- monoclinic hafnium(IV) oxide, H_i-H_i, charge +1, spin 1/2, about C1 symmetry, nucleus: Hf with 7 O at 2.06 to 2.25 Å, 3.2 Å from the atom with the most spin: hybrid DFT (HSE06) (remark: hardly checked against measurements for such a metal; this charge is never the stable one; the orbital term is left out, and may be large; the isotropic part lacks core polarization) ¹⁷⁷Hf principal hyperfine coupling constant (smallest in magnitude) -8.26 MHz, hafnium-177 hyperfine interaction tensor eigenvalue with the middle absolute value -23.6 MHz, largest-magnitude principal value of the ¹⁷⁷Hf hyperfine tensor -25.9 MHz